Simulation summary

According to PET-OMAD-S (machine-learned potential), the (11-20) face of TlAlPAs (space group P3m1, #156) (t_film = 12.3 Å) has a surface energy of 0.42 J/m2.
According to PBE, the (001) face of ZrTi2N3 (space group Immm, #71) (t_film = 18.6 Å) has a surface energy of 2.72 J/m2.
At the PBE level, the (010) face of PtCuSn2 (space group Pnnm, #58) (t_film = 14.1 Å) (remark: doubtful: it includes the strain energy of another functional's geometry) shows a surface energy of 0.90 J/m2.
At the r2SCAN level, the (010) face of Sb4Se3Te3 (space group C2/m, #12) (t_film = 4.1 Å) (remark: doubtful: it includes the strain energy of another functional's geometry) shows a surface energy of 0.11 J/m2.
At the PBE level, the (11-20) face of IrRh2 (space group P-3m1, #164) (t_film = 5.4 Å) shows a surface energy of 2.63 J/m2.
According to PBE, the (100) face of HfO2 (space group P42/nmc, #137) (t_film = 5.3 Å) (remark: doubtful: it includes the strain energy of another functional's geometry) has a surface energy of 1.65 J/m2.
At the PET-OMat-S (machine-learned potential) level, the (100) face of YSc2InN4 (space group I-4m2, #119) (t_film = 11.6 Å) shows a surface energy of 0.89 J/m2.
At the PBEsol level, the (100) face of ScAlO3 (space group C2/m, #12) (t_film = 12.3 Å) shows a surface energy of 0.61 J/m2.
At the PET-OMat-S (machine-learned potential) level, the (110) surface of L10 NiZn (space group P4/mmm) (7.7 Å film) shows a surface energy of 1.59 J/m2.
According to PBEsol, the (0001) face of InCu3O2 (space group R-3m, #166) (t_film = 13.0 Å) has a surface energy of 0.09 J/m2.
According to r2SCAN, the (10-10) face of Mg2Pb (space group P-3m1, #164) (t_film = 8.8 Å) has a surface energy of 0.57 J/m2.
According to PBEsol, the (11-20) face of HfSiC2 (space group P3m1, #156) (t_film = 8.3 Å) has a surface energy of 1.65 J/m2.
According to vdW-DF-cx, the (10-10) face of MgZn2-type CaLi2 (t_film = 5.3 Å) (remark: doubtful: it includes the strain energy of another functional's geometry) has a surface energy of 0.69 J/m2.
According to PET-MAD-S 1.6 (machine-learned potential), the (11-20) surface of InAlNSb (space group R3m) (7.7 Å film) has a surface energy of 0.32 J/m2.
According to PBE, the (001) face of rock-salt ScN (space group Fm-3m, #225) (t_film = 20.3 Å) has a surface energy of 1.18 J/m2.
According to PBE, the (010) face of Ge2Sb2Te5 (space group Cm, #8) (t_film = 12.0 Å) (remark: doubtful: it includes the strain energy of another functional's geometry) has a surface energy of 0.06 J/m2.